{"compound": "methylated amorphous SiO2 (a model of SiOCH), with 2.8 Si-CH3 and 1.4 OH per nm²", "system": "reaction OctSH → C8H17S* + H* (by S-H scission, opening one of the surface's Si-O bonds; OctSH = 1-octanethiol), 2.90 nm² cell, gas at 10 Pa", "method": "transition-state theory on HSE06-D3(BJ)//r2SCAN+rVV10", "remark": "r2SCAN+rVV10 missed its lab check on sticking probabilities; one patch of a glass that a learned potential made; the slab may have a lower form", "Arrhenius activation energy of the reaction from the adsorbed state at 250 °C [eV]": 1.34, "log10 of the first-order rate constant for reaction of the adsorbed species, in s⁻¹, at 250 °C": -0.6, "log10(k_rev/s⁻¹) at 250 °C": 3.2, "base-10 logarithm of the per-site forward rate in s⁻¹ at 250 °C, assuming no reverse reaction": -6.4}